First-principles data

When MnNi3 (P63/mmc, hexagonal) is calculated with AM05, the density of states within about 0.2 eV of the Fermi energy is 1.400 states/eV per atom, the spin polarization near the Fermi level is 7.55 % and the maximum spin magnetic moment on a single atom is 2.889 μB. As measured, MnNi3 (Pm-3m) has an ordered moment of 3.18 μB (powder, for Mn, ordered, W = 0.905, neutron diffraction).
When ZnPbTi4N2 (P-6m2, hexagonal) is calculated with PBEsol, the average volume per atom is 13.8 Å³/atom.
We ran PBEsol on K2PdS2 (Cmc21, orthorhombic) and found that its median photon energy of the optical transitions is 4.379 eV.
When CdAuP (P63/mmc, hexagonal) is calculated with BLYP, the average volume per atom is 22.6 Å³/atom.
We ran r2SCAN on Mn2FePb3 (Cmmm) (on the lattice of Mn2FeSn3) and found that its total magnetic moment per atom is 1.50 μB per atom.
When MgSn2HgSe4 (P2/m, monoclinic) is calculated with PBEsol, the average volume per atom is 24.1 Å³/atom.
We ran rev-vdW-DF2 on WMo3S2Se6 (P3m1, trigonal) and found that its median photon energy of the optical transitions is 3.652 eV.
We ran HSE06 on FrKMnF5 (Pmmm) and found that its unit cell dimension a is 4.193 Å, its b is 5.832 Å, its cell length c is 6.703 Å, its crystal density is 4.173 g/cm³, its mean nearest-neighbour (NN) spacing is 2.189 Å and its min. Fr–1NN distance is 3.215 Å.